The (1 0 0) surface of barium metatantalate (BaTa2O6) [Pbam] (6.1 Å film) was studied in DFT-LDA, where its computed Eg^dir equals 3.385 eV. Measurements on bulk BaTa2O6 (tetragonal, P4/mbm) find a band gap of 3.8 eV.
SiGe [R3m] was studied in GGA-PBE, where its computed Eg^dir equals 0.539 eV.